Calculated properties

When [Au(SO3)2]³⁻(aq) (linear, singlet, ligand bound by 2 S; ligand, in any protonation state: sulfite) is calculated with B3LYP-D4/C-PCM with 12 explicit outer waters, the mean Au–S_ligand bond distance is 2.329 Å, the no. of H-bonds donated to outer H₂O is 0.00 and the number of H-bonds accepted by the solute from the outer waters is 11.